Simulation summary

orthorhombic Ti₅Sn [No. 65] was studied in PBEsol, where its volume per atom equals 17.2 Å³/atom.
Within r2SCAN, Si on the Ge site (Si_Ge) (site 2 of 3) in orthorhombic Y₂AgNi₃Ge₄ [No. 21] (1 in every 12 substituted) is found to have a density of electronic states g(E) within roughly 0.4 eV on either side of the Fermi level of 0.432 states/eV per atom.
the (100) tetragonal Nb₂TiMoC₄ surface [No. 119] (t_film = 11.0 Å) was studied in HISS (remark: doubtful: it includes the strain energy of another functional's geometry), where its surface energy σ equals 1.59 J m⁻².
Within PET-OMat-S (machine-learned potential), Si on the C site (Si_C) in monoclinic TlBC₄N₄ (thallium tetracyanoborate) [No. 15] (1 in every 16 substituted) is found to have a substitutional energy of 1.74 eV.
The (10-10) surface of YCuPb [P63mc] (15.8 Å film) was studied in PBEsol, where its density of electronic states g(E) within roughly 0.2 eV on either side of the Fermi level equals 0.410 states/eV per atom.
Sb substituting for Ge in La3Pt3Ge [P-1] (1 in 4) was studied in PBEsol, where its substitutional energy equals 0.01 eV.
Within PBEsol, ZrTi2Fe3 [P4/mmm] is found to have a unit cell dimension a of 2.982 Å, a c-axis lattice parameter of 9.012 Å, a density of 7.348 g/cm3, a ⟨dNN⟩ of 2.563 Å and a shortest interatomic distance of 2.537 Å.
Within PBEsol, Pt on the Pd site (Pt_Pd) (site 4 of 4) in tetragonal Y₂ZrPd₉ [No. 123] (1 in every 18 substituted) is found to have a substitutional energy of -0.28 eV.
the (101̄0) hexagonal Ca₂Cu₃Zn surface [No. 194] (t_film = 13.8 Å) was studied in MACE-MPA-0 (machine-learned potential), where its surface energy σ equals 0.60 J m⁻².
Neutral S on the Pt site (S_Pt) (site 4 of 4) in triclinic ordered PtS₀.₂₅Se₁.₂₅Te₀.₅ [No. 1] (simulation box of 24 atoms) was studied in HISS, where its density of electronic states g(E) within roughly 0.4 eV on either side of the Fermi level equals 0.130 states/eV per atom.
Within PBEsol, Ru on the Rh site (Ru_Rh) (5-fold site) in hexagonal HfRh₆Si₄ [No. 187] (1 in every 18 substituted) is found to have a substitutional energy of 0.60 eV.
A 2D form of monoclinic Hf₂TiSe₂Te₄ [No. 12] (layer number N = 1) was studied in rVV10, where its density of electronic states g(E) within roughly 0.2 eV on either side of the Fermi level equals 0.293 states/eV per atom.
Neutral Rh on the Ru site (Rh_Ru) in tetragonal Zr₃RuRh₂ [No. 123] (simulation box of 24 atoms) was studied in PBEsol, where its density of electronic states g(E) within roughly 0.4 eV on either side of the Fermi level equals 0.840 states/eV per atom.
Within PBEsol, LaRh6Sn4 [P-6m2] is found to have an E_form of -0.57 eV/atom.
Within r2SCAN+SOC, the (001) tetragonal ZrTiSi surface [No. 139] (t_film = 22.0 Å) is found to have a workfunction of 3.25 eV.
hexagonal Nb₂V₃Rh [No. 194] was studied in BEEF-vdW, where its density of electronic states g(E) within roughly 0.4 eV on either side of the Fermi level equals 1.122 states/eV per atom.
A neutral Pd vacancy (site 3 of 3) in La2ScPd4Si3 [P-4m2] (30-atom cell, from the pure elements) was studied in PET-OMAD-S (machine-learned potential), where its E_f equals 1.91 eV.
A neutral Pd self-interstitial (Pdᵢ) in trigonal Y₂Rh₃PdIn₂ [No. 156] (simulation box of 32 atoms) was studied in PBEsol, where its density of electronic states g(E) within roughly 0.4 eV on either side of the Fermi level equals 0.582 states/eV per atom.
The (001) surface of TiPd4 [I4/m] (7.7 Å film) was studied in mBEEF (remark: doubtful: it includes the strain energy of another functional's geometry), where its surface energy σ equals 1.58 J m⁻².
Ba on the La site (Ba_La) (20-fold site) in hexagonal LaCo₄B [No. 191] (1 in every 6 substituted) was studied in r2SCAN, where its density of electronic states g(E) within roughly 0.4 eV on either side of the Fermi level equals 0.791 states/eV per atom, its electron spin polarization in an energy window around EF equals -55.11 %, its total magnetization of the cell equals 25.39 Bohr magnetons and its maximum local spin moment equals 1.949 Bohr magnetons.
hexagonal Sc₄GaC₂Bi [No. 187] was studied in PBEsol, where its single-crystal elastic constant C33 equals 168.5 GPa, its single-crystal elastic constant C44 equals 49.40 GPa, its Voigt-Reuss-Hill Poisson ratio ν_VRH equals 0.247, its longitudinal wave velocity of the polycrystalline aggregate equals 5.507 km/s, its transverse elastic wave velocity in the polycrystal equals 3.191 km/s and its Debye temperature from elastic constants equals 405.6 K.
Within r2SCAN, Ge substituting for Ga in La2Ag3GaAl4 [P-4m2] (1 in 4) is found to have a density of electronic states g(E) within roughly 0.4 eV on either side of the Fermi level of 0.421 states/eV per atom.
Within r2SCAN, trigonal Hf₆O [No. 162] is found to have a unit cell dimension a of 5.553 Å and a c-axis lattice parameter of 5.099 Å.
A neutral missing Ra atom (v_Ra) in tetragonal Ra₂MgF₆ [No. 139] (simulation box of 45 atoms) was studied in DD-RSH-CAM, where its total magnetization of the cell equals 2 Bohr magnetons and its maximum local spin moment equals 0.487 Bohr magnetons.